Computed values

When tetragonal CuTi2ZrN (P4/mmm) is calculated with PET-OMAD-S (machine-learned potential), the E_form is -0.8 eV per atom. We ran PBEsol0 on NiCrF6 (R-3) (on the lattice of NiMoF6) and found that its computed VBM–CBM gap is 3.4 eV. We ran HSE06 hybrid DFT on monoclinic calcium dioxide (CaO2) (C2/c) and found that its volume per atom is 12 Å³ per atom. We ran GGA-PBEsol on Cd3Hg3SeTe5 (Pmm2) and found that its volume per atom is 33 Å³ per atom. We ran PET-MAD-S 1.6 (machine-learned potential) on trigonal AlGa2N2P (P3m1) and found that its second-order elastic constant C44 is 69.70 GPa, its νH is 0.283, its empirical-model Hv is 10.99 GPa, its longitudinal sound velocity vl (polycrystalline) is 7.255 km/s, its transverse sound velocity vt of the polycrystalline aggregate is 3.989 km/s and its Debye temperature derived from elastic moduli is 554.0 K. When TaCu5Al4 (P4/mmm) is calculated with AM05, the D(E) averaged from about 0.2 eV below to about 0.2 eV above EF is 0.269 states/eV per atom. We ran HSE06 hybrid DFT on monoclinic Al2Ga3AsN2P2 (Cm) (remark: doubtful: the gap is so narrow that the bands may be inverted) and found that its effective mass of electrons is 0.16 mₑ. We ran GGA-PBEsol on monoclinic Zn4SbPN6 (Cm) and found that its wavenumber of the lowest-lying optical phonon at the Brillouin zone centre (negative if imaginary) is 115.3 cm-1, its mean electronic dielectric constant ε∞ is 6.534 and its directionally averaged long-wavelength refractive index is 2.556. When monoclinic SnIn5Ni2Sr2 (C2) is calculated with HSEsol, the computed VBM–CBM gap is 0.0 eV. We ran vdW-DF on AuBiF4 (I41/amd) (remark: doubtful) and found that its reciprocal of the direction-averaged inverse hole effective mass is 7.001 mₑ. When monoclinic SnPb5Te6 (C2/m) (+2.25% biaxial strain in the (100) plane, other dimensions held) is calculated with HSE06 hybrid DFT, the wavenumber of the lowest-lying optical phonon at the Brillouin zone centre (negative if imaginary) is -46.49 cm-1. We ran r2SCAN meta-GGA on cubic zirconium disulphide (ZrS2) (Fd-3m) and found that its volume per atom is 24 Å³ per atom. We ran r2SCAN meta-GGA on tetragonal WO3 (P4/ncc) (+3% uniaxial strain along [110]) and found that its energy relative to the unstrained structure is 9.129 meV/atom and its axial stress under uniaxial loading (tensile positive) is 7.226 GPa. When tetragonal PtSr2H4 (I4/mmm) is calculated with BEEF-vdW, the wavenumber of the lowest-lying optical phonon at the Brillouin zone centre (negative if imaginary) is 75.93 cm-1. When CrIr3 (Pm-3m) (+1% uniaxial strain along [111]) is calculated with SCAN, the D(E) averaged from about 0.2 eV below to about 0.2 eV above EF is 0.672 states/eV per atom, the average Fermi velocity is 5.854 10⁵ m/s, the spin polarization near the Fermi level is 38.55 % and the maximum atom-resolved spin moment is 2.342 μB. We ran r2SCAN+D3(BJ) on HBiS2 (C2/m) and found that its reciprocal of the direction-averaged inverse hole effective mass is 0.442 mₑ and its frequency of the highest optical mode at Γ in the computed cell is 2621 cm-1.